First-principles data

| Compound | Symmetry | System | Functional | Remark | Ionization potential (IP) [eV] |
|---|---|---|---|---|---|
| rhombohedral MgHg$_3$SeTe$_3$(11$\bar{2}$0) surface | R3m | 4.5 Å thick layer | PBEsol | - | 5.29 |
| monoclinic BeTlCl$_3$(001) surface | C2/m | 10.5 Å thick layer | LDA | - | 6.99 |
| ZrTeHI | - | antimony substitutional on tellurium ($\mathrm{Sb_{Te}}$) in a sheet, 1 in every 9 substituted | HSEsol | doubtful | 4.46 |
| tetragonal In$_5$P$_2$As$_3$(100) surface | I$\bar{4}$m2 | 8.5 Å thick layer | PBEsol | - | 5.00 |
| SrAg2Te2 | P-3m1 | (11-20) surface, 13.9 Å film | r2SCAN+rVV10 | - | 4.59 |
| KCN | Cc | (010) surface, 8.7 Å film | PBEsol | - | 6.10 |
| orthorhombic MgCd$_2$S$_3$(100) surface | Cmc2$_1$ | 12.2 Å thick layer | PBEsol | - | 6.38 |
| FrNa$_2$Bi | - | (010) thin film, film thickness ~8 Å, plane indexed on the ordered lattice, K replacing the outermost Na atoms | r2SCAN | - | 1.79 |
| tetragonal KTlCl$_4$(001) surface | I4$_1$/a | 3.8 Å thick layer | HSE06 | - | 8.76 |
| monoclinic InGaS$_2$ | Cm | 2D slab, 2L | HSE03 | doubtful | 5.81 |
| hexagonal diamond silicon(10$\bar{1}$1) surface | P6$_3$/mmc | 4.4 Å thick hydrogen-passivated film | HSE06 | - | 5.53 |
| triclinic InSb$_3$S$_2$Te$_4$ | P1 | 2D slab, 2L | HSE06+D3(BJ) | - | 5.61 |
| monoclinic calcium peroxide(010) surface | C2/c | 7.1 Å thick layer | HISS | - | 5.72 |
| orthorhombic Mg$_3$S$_2$Se(010) surface | Immm | 10.6 Å thick layer | r2SCAN | - | 5.36 |
| hexagonal Cd$_3$S$_2$Te(10$\bar{1}$0) surface | P6$_3$mc | 7.4 Å thick layer | HISS | - | 5.86 |
| monoclinic silver sulphite(001) surface | P2$_1$/c | 4.7 Å thick layer | mTASK | - | 5.41 |
| hexagonal NaIBr$_2$(11$\bar{2}$0) surface | P6$_3$/mmc | 4.6 Å thick layer | HSE06 | - | 7.23 |
| MnPdO$_4$ | - | fluorine substitutional on oxygen ($\mathrm{F_{O}}$) (next to 2 Mn and 1 Pd) in a sheet, 1 in every 24 substituted | HSE06 | not the ground state | 8.32 |
| AlNbO4 | C2/c | (010) surface, 10.1 Å film | HSE06 | - | 8.02 |
| VSe$_2$H | - | neutral vacancy on the hydrogen sublattice ($\mathrm{v_{H}}$) in a sheet, cell size N$_{atoms}$ = 48 | HSE06 | - | 6.05 |
| MgPSe3 | - | sheet | HISS | - | 6.99 |
| Sn$_3$S$_4$Se$_2$ | - | neutral vacancy on the selenium sublattice ($\mathrm{V_{Se}}$) in a sheet, cell size N$_{atoms}$ = 36 | HSE12 | doubtful | 4.89 |
| trigonal BaCaAu$_2$As$_2$(11$\bar{2}$0) surface | P$\bar{3}$m1 | 4.5 Å thick layer | HSE06 | - | 3.86 |
| RbHg2InTe4 | I222 | (010) surface, 13.2 Å film | rev-vdW-DF2 | - | 5.45 |